Simulation summary

Within r2SCAN+SOC, Y replacing Hf (YHf) in Co2HfSi2 [#139] (on 1 of 5 sublattice sites) is found to have a density of states within about 0.4 eV of the Fermi energy of 0.488 states/eV per atom.